Computed values

## Mg2HgZnSeTe3 (P1, No. 1)
vdW-DF-C09 results
remark: doubtful: it includes the strain energy of another functional's geometry
E − E(Pmm2 ordering): -10.39 meV per atom

## AlGaS2Te (Imm2, No. 44)
r2SCAN results
E − E(Pmm2 ordering): -0.009 meV per atom

## Mo3VS8 (Cmcm, No. 63)
MS-PBEl results
remark: doubtful: it includes the strain energy of another functional's geometry
E − E(Pmm2 ordering): 5.007 meV per atom

## In4P2BiSb (Pm, No. 6), Pm chemical order, 50% hetero-pairs
r2SCAN results
E − E(Pmm2 ordering): 0.565 meV per atom

## In4AsSb3 (Fmm2, No. 42)
TM results
remark: doubtful: it includes the strain energy of another functional's geometry
E − E(Pmm2 ordering): -1.779 meV per atom

## InAl3As4 (Pc)
PBEsol results
E − E(Pmm2 ordering): 0.806 meV per atom

## Al2In2NPAs2 (Amm2)
PBEsol results
E − E(Pmm2 ordering): -11.06 meV per atom

## MoCu3RuNi3 (Amm2, No. 38)
HSE06 results
remark: doubtful: it includes the strain energy of another functional's geometry
E − E(Pmm2 ordering): -152.4 meV per atom